{"formula": "NbIrCo2", "sg": "Amm2", "case": "-2% uniaxial strain along [010]", "xc": "r2SCAN meta-GGA", "maximum first-shell bond length around cobalt [Å]": 2.772, "mean transverse strain ε_trans [%]": 0.531}
{"formula": "Rb2GeClBr5", "sg": "I4mm, tetragonal", "case": "(001) in-plane biaxial strain of +2.4%", "xc": "MGGAC", "CBM effective mass [m₀]": 0.55}